PBEsol on rescaled r2SCAN geometries gives a free-standing 0.78 nm thick (111) film of RuAl in Pm-3m (9 atomic layers, both faces Al-terminated) (remark: not checked against measurements) a per-atom excess energy E<sub>exc</sub> vs. bulk (0 K, extra atoms vs. Al metal) of 0.442 eV per atom and an E<sub>excess</sub>/A<sub>nominal</sub> at 0 K (surplus atoms vs. metallic Al) of 2.07 J/m². r2SCAN gives a free-standing 0.45 nm thick (100) film of NiSi2 in Fm-3m (3 atomic layers, both faces Si-terminated) (remark: not checked against measurements) a formation energy per atom relative to the bulk compound at 0 K (chemical potential of excess atoms taken from silicon in the diamond structure) of 0.672 eV per atom and a surface energy per nominal area at 0 K (excess atoms referenced to diamond-cubic Si) of 1.86 J/m². r2SCAN predicts that a self-supporting film (orientation (110), thickness 1.79 nm) of W in Im-3m (thickness of 8 atomic planes) (remark: not checked against measurements) has an energy ΔE above the bulk crystalline phase (T = 0 K) of 0.392 eV per atom and a surface excess energy based on nominal area at 0 K of 3.53 J/m². RPBE on rescaled r2SCAN geometries gives a freestanding [111]-oriented nanowire, 0.42 nm in diameter, of Mo<sub>3</sub>Si in Pm-3n (8 atoms/cell, cell formula Mo<sub>6</sub>Si<sub>2</sub>) (remark: not checked against measurements; partly reconstructed from the ideal cut) an energy ΔE above the bulk crystalline phase (T = 0 K) of 2.092 eV per atom and a surface excess energy based on nominal area at 0 K of 2.37 J/m². RPBE on rescaled PBEsol geometries predicts that a self-supporting film (orientation (111), thickness 0.45 nm) of Pt in Fm-3m (thickness of 2 atomic planes) (remark: not checked against measurements) has an energy ΔE above the bulk crystalline phase (T = 0 K) of 0.571 eV per atom and a surface excess energy based on nominal area at 0 K of 1.33 J/m². PBEsol on rescaled r2SCAN geometries gives a self-supporting film (orientation (111), thickness 1.15 nm) of Al in Fm-3m (thickness of 5 atomic planes) (remark: not checked against measurements) an energy ΔE above the bulk crystalline phase (T = 0 K) of 0.171 eV per atom and a surface excess energy based on nominal area at 0 K of 0.98 J/m². PBEsol on rescaled r2SCAN geometries predicts that a self-supporting film (orientation (100), thickness 0.69 nm) of AsTa in I4<sub>1</sub>md (thickness of 4 atomic planes) (remark: not checked against measurements) has an energy ΔE above the bulk crystalline phase (T = 0 K) of 0.775 eV per atom and a surface excess energy based on nominal area at 0 K of 2.49 J/m². r2SCAN predicts that a freestanding [111]-oriented nanowire, 1.31 nm in diameter, of Al<sub>3</sub>Sc in Pm-3m (56 atoms/cell, cell formula Al<sub>42</sub>Sc<sub>14</sub>) (remark: not checked against measurements) has an energy ΔE above the bulk crystalline phase (T = 0 K) of 0.532 eV per atom and a surface excess energy based on nominal area at 0 K of 1.64 J/m². PBEsol on rescaled r2SCAN geometries predicts that a freestanding [010]-oriented nanowire, 0.6 nm in diameter, of NiSi in Pnma (8 atoms/cell, cell formula Ni<sub>4</sub>Si<sub>4</sub>) (remark: not checked against measurements) has an energy ΔE above the bulk crystalline phase (T = 0 K) of 1.123 eV per atom and a surface excess energy based on nominal area at 0 K of 2.29 J/m². RPBE on rescaled r2SCAN geometries predicts that a free-standing 0.73 nm thick (111) film of Mo in Im-3m (8 atomic layers) (remark: not checked against measurements) has an energy ΔE above the bulk crystalline phase (T = 0 K) of 0.794 eV per atom and a surface excess energy based on nominal area at 0 K of 2.92 J/m². PBEsol on rescaled r2SCAN geometries gives a freestanding [100]-oriented nanowire, 0.46 nm in diameter, of Ag in Fm-3m (4 atoms in one repeat length) (remark: not checked against measurements) an energy ΔE above the bulk crystalline phase (T = 0 K) of 1.247 eV per atom and a surface excess energy based on nominal area at 0 K of 1.37 J/m². RPBE on rescaled r2SCAN geometries predicts that a freestanding [100]-oriented nanowire, 0.42 nm in diameter, of CoSi<sub>2</sub> in Fm-3m (6 atoms/cell, cell formula Co<sub>2</sub>Si<sub>4</sub>) (remark: not checked against measurements) has an energy ΔE above the bulk crystalline phase (T = 0 K) of 1.412 eV per atom and a surface excess energy based on nominal area at 0 K of 1.87 J/m². RPBE on rescaled r2SCAN geometries gives a self-supporting film (orientation (110), thickness 1.42 nm) of AlNi in Pm-3m (thickness of 7 atomic planes) (remark: not checked against measurements) an energy ΔE above the bulk crystalline phase (T = 0 K) of 0.155 eV per atom and a surface excess energy based on nominal area at 0 K of 1.44 J/m². PBEsol on rescaled r2SCAN geometries predicts that a self-supporting film (orientation (110), thickness 0.73 nm) of Au in Fm-3m (thickness of 5 atomic planes) (remark: not checked against measurements) has an energy ΔE above the bulk crystalline phase (T = 0 K) of 0.365 eV per atom and a surface excess energy based on nominal area at 0 K of 1.24 J/m². RPBE on rescaled r2SCAN geometries gives a self-supporting film (orientation (100), thickness 1.94 nm) of AlRh in Pm-3m (13-layer slab, Al-terminated on both sides) (remark: not checked against measurements) a per-atom excess energy E<sub>exc</sub> vs. bulk (0 K, extra atoms vs. Al metal) of 0.131 eV per atom and an E<sub>excess</sub>/A<sub>nominal</sub> at 0 K (surplus atoms vs. metallic Al) of 1.50 J/m². r2SCAN gives a self-supporting film (orientation (111), thickness 1.83 nm) of NTi in Fm-3m (15-layer slab, Ti-terminated on both sides) (remark: not checked against measurements; magnetic here, unlike the bulk, perhaps spuriously) a per-atom excess energy E<sub>exc</sub> vs. bulk (0 K, extra atoms vs. Ti metal) of 0.118 eV per atom and an E<sub>excess</sub>/A<sub>nominal</sub> at 0 K (surplus atoms vs. metallic Ti) of 1.82 J/m². PBEsol on rescaled r2SCAN geometries predicts that a free-standing 0.74 nm diameter [100] nanowire of PtSi in Pnma (16 atoms per repeat, as Pt8Si8) (remark: not checked against measurements; partly reconstructed from the ideal cut) has an energy ΔE above the bulk crystalline phase (T = 0 K) of 0.845 eV per atom and a surface excess energy based on nominal area at 0 K of 1.67 J/m². PBEsol on rescaled r2SCAN geometries gives a freestanding [100]-oriented nanowire, 0.43 nm in diameter, of Al<sub>2</sub>Cu in I4/mcm (6 atoms/cell, cell formula Al<sub>4</sub>Cu<sub>2</sub>) (remark: not checked against measurements; partly reconstructed from the ideal cut) an energy ΔE above the bulk crystalline phase (T = 0 K) of 1.387 eV per atom and a surface excess energy based on nominal area at 0 K of 1.65 J/m². r2SCAN predicts that a self-supporting film (orientation (0001), thickness 4.97 nm) of CW in P-6m2 (35-layer slab, W-terminated on both sides) (remark: not checked against measurements) has a per-atom excess energy E<sub>exc</sub> vs. bulk (0 K, extra atoms vs. W metal) of 0.093 eV per atom and an E<sub>excess</sub>/A<sub>nominal</sub> at 0 K (surplus atoms vs. metallic W) of 3.54 J/m². PBEsol on rescaled r2SCAN geometries predicts that a freestanding [111]-oriented nanowire, 1.24 nm in diameter, of Ta in Im-3m (19 atoms in one repeat length) (remark: not checked against measurements) has an energy ΔE above the bulk crystalline phase (T = 0 K) of 0.995 eV per atom and a surface excess energy based on nominal area at 0 K of 2.77 J/m². RPBE on rescaled r2SCAN geometries predicts that a self-supporting film (orientation (100), thickness 1.71 nm) of Rh in Fm-3m (thickness of 9 atomic planes) (remark: not checked against measurements) has an energy ΔE above the bulk crystalline phase (T = 0 K) of 0.217 eV per atom and a surface excess energy based on nominal area at 0 K of 2.11 J/m². r2SCAN on rescaled PBEsol geometries predicts that a free-standing 0.64 nm diameter [111] nanowire of CoAl in Pm-3m (14 atoms per repeat, as Al7Co7) (remark: not checked against measurements) has an energy ΔE above the bulk crystalline phase (T = 0 K) of 1.170 eV per atom and a surface excess energy based on nominal area at 0 K of 2.67 J/m². RPBE on rescaled r2SCAN geometries predicts that a free-standing 1.09 nm thick (110) film of Ir in Fm-3m (8 atomic layers) (remark: not checked against measurements) has an energy ΔE above the bulk crystalline phase (T = 0 K) of 0.432 eV per atom and a surface excess energy based on nominal area at 0 K of 2.59 J/m². r2SCAN gives a freestanding [100]-oriented nanowire, 1.06 nm in diameter, of Nb in Im-3m (16 atoms in one repeat length) (remark: not checked against measurements; magnetic here, unlike the bulk, perhaps spuriously) an energy ΔE above the bulk crystalline phase (T = 0 K) of 0.992 eV per atom and a surface excess energy based on nominal area at 0 K of 2.30 J/m².